| Compound | Space group | Case | Theory | Result |
|---|---|---|---|---|
| cubic LiCaCoH6 | F-43m | - | MACE-MPA-0+D3(BJ) (machine-learned potential) | lowest optical phonon at the zone centre (negative if imaginary) 194.5 cm⁻¹ |
| Cs3F2Cl | P-3m1 | - | r2SCAN+rVV10 | volume 30.5 Å³/atom |
| monoclinic Mg4Co | C2/c | - | HSE06 hybrid DFT | density of states within about 0.4 eV of the Fermi level 0.326 states/eV per atom; spin polarisation near the Fermi level -12.34 %; largest spin moment on one atom 1.738 μB |
| Ta3S5 | P1 | Cl substituting for S (site 7 of 10), 1 in 20 | SOGGA | calculated gap between filled and empty levels 0.000 eV |